Simulation summary

hexagonal pentaniobium trisilicide, antimony replacing niobium (8-fold site), 1 in 20 / r²SCAN+rVV10 / density of states within about 0.4 eV of the Fermi energy: 0.655 states/eV per atom
InPtPdCa2 (C2) / LDA (remark: doubtful: it includes the strain energy of another functional's geometry) / ΔEf: -0.82 eV/atom
epsilon-indium monoselenide (P-6m2), rhenium replacing selenium (site 1 of 2), 1 in 16 / PBEsol+SOC (remark: doubtful: the moment doesn't fit the electron count, so bands are partly filled on this k-mesh) / total magnetic moment per cell: 2.843 Bohr magnetons / largest local spin magnetic moment μ_spin: 2.263 Bohr magnetons / largest magnitude of the atomic orbital moment μL: 0.383 Bohr magnetons
CsAuTe2Se (C2/c) / HSE06 / calculated band gap: 1.40 eV